| compound | space group | method | calculated band gap [eV] |
|---|---|---|---|
| Cu2CrSe4 | P-42m | r²SCAN+rVV10 | 0.15 |
| Y3CuS6 | P-1 | HSE | 0.66 |